When W on Se's site beside a vacancy of Se in the same plane in free-standing monolayer 2H-WSe2 is calculated with HSE06 (remark: not checked against measurements), the complex binding energy (neutral pair from neutral constituents, energy released on pairing) is 0.84 eV.